DFT results

tetragonal Cu<sub>2</sub>MgSiSe<sub>4</sub> in I-42m by DFT (r2SCAN) → formation energy -0.6 eV atom⁻¹
In6PSb5 in C2/m, (110) surface, 7.9 Å film by hybrid DFT (HSE06) → calculated lowest direct bandgap 0.802 eV
(110) cubic NiMn<sub>2</sub>Cr surface in Fm-3m, 8.0 Å thick film by DFT (PBEsol) (remark: doubtful) → work function 4.9 eV
cubic VK<sub>2</sub>Br<sub>6</sub> in Fm-3m, neutral vanadium monovacancy (v<sub>V</sub>), 36-site supercell by DFT (r2SCAN) → mean outward displacement of first-shell atoms from the defect site 0.056 Å, maximum change in position of a host atom 0.265 Å
tetragonal ZnAuY<sub>2</sub> in P4/mmm, Au-site Pd (PdAu), 1 out of 8 by hybrid DFT (HSE06) → electronic density of states near the Fermi level (within about 0.4 eV) 0.493 states/eV per atom
rhombohedral HfTeH<sub>2</sub> in R3m by SevenNet-l3i5 (machine-learned potential) → volume per atom 15 Å^3/atom
Ge2SeTe in Pmc21, sheet, 1 layer by rev-vdW-DF2 → electron affinity χ 3.7 eV
tetragonal CuUBa<sub>2</sub>O<sub>6</sub> in I4/m by DFT (PBEsol) → largest atomic spin magnetic moment 0.554 μ_B
NaLiMn3Te4 in Cm by PET-OMat-S (machine-learned potential) → polycrystalline transverse sound velocity 1.307 km s⁻¹, Debye characteristic temperature from elastic data 140.4 K
orthorhombic CuAu<sub>5</sub> in Cmmm by DFT (r2SCAN) → electronic density of states near the Fermi level (within about 0.2 eV) 0.257 states/eV per atom
rhombohedral NbV<sub>3</sub>Ta<sub>3</sub> in R-3 by DFT-LDA (remark: doubtful: it includes the strain energy of another functional's geometry) → formation energy 0.1 eV atom⁻¹
monoclinic Al<sub>2</sub>AsN in Cm by hybrid DFT (HSE06) (remark: doubtful) → harmonic average of the effective mass of holes over crystal directions 0.582 m_e
(0001) rhombohedral Zn<sub>4</sub>Cu<sub>2</sub>Mg surface in R-3m, 18.5 Å thick film by PBEsol+D3(BJ) → work function 4.0 eV
ramsdellite TiO<sub>2</sub> in Pnma, Ti-site Y (YTi), 1 out of 8 by hybrid DFT (HSE06) → calculated largest spacing between adjacent energy levels near the Fermi level 2.568 eV, calculated E<sub>LUMO</sub> − E<sub>HOMO</sub> 2.568 eV, net spin magnetisation per cell 1 μ_B, largest atomic spin magnetic moment 0.786 μ_B; vs measured: undoped TiO2 (anatase, I41/amd): band gap 3.2 eV (bulk value)
rhombohedral V<sub>3</sub>Ti<sub>4</sub>C<sub>3</sub>N<sub>4</sub> in R3m, vanadium-site Mn (Mn<sub>V</sub>) (site 3 of 3), dopant: Mn, 16.7% by DFT (r2SCAN) (remark: doubtful: the cells may be in different spin or electronic states, so their differences needn't come from the stated change) → electronic density of states near the Fermi level (within about 0.4 eV) 0.463 states/eV per atom, spin polarization near E<sub>F</sub> 30.49 %, net spin magnetisation per cell 8.444 μ_B
MnCo3 in R-3m by MEAM (force field) → elastic constant C<sub>44</sub> 62.87 GPa, Poisson's ratio from the Hill-averaged bulk and shear moduli 0.332, longitudinal sound velocity v<sub>l</sub> (polycrystalline) 5.743 km s⁻¹, polycrystalline transverse sound velocity 2.877 km s⁻¹, Debye characteristic temperature from elastic data 430.0 K